DFT results

Within ωB97M-V/SMD//B3LYP-D4 with no outer waters, the [Hf(C2H2O3)(OH)2(H2O)3] species in an aqueous medium (pentagonal bipyramidal, singlet, ligand bound by 1 alcohol O and 1 carboxyl O; ligand, in any protonation state: glycolate) is found to have a Wiberg bond order from Hf to the ligand's alcohol O of 0.69, a Wiberg bond order from Hf to the ligand's carboxyl O of 0.48, a lowest Wiberg bond order from Hf to hydroxide of 0.73, a highest Wiberg bond order from Hf to hydroxide of 0.83, a lowest Wiberg bond order from Hf to water of 0.30 and a highest Wiberg bond order from Hf to water of 0.31.